First-principles data

According to r²SCAN, Cs2LiVO4 (space group Cmc21) has a self-trapped hole (STH) level above Ev of 1.33 eV and a stabilisation energy of the self-trapped hole relative to the delocalised hole of 0.54 eV.

According to r²SCAN+rVV10, alpha-Bi₂O₂(SeO₃) has a self-trapped hole (STH) level above Ev of 1.19 eV and a stabilisation energy of the self-trapped hole relative to the delocalised hole of 0.42 eV.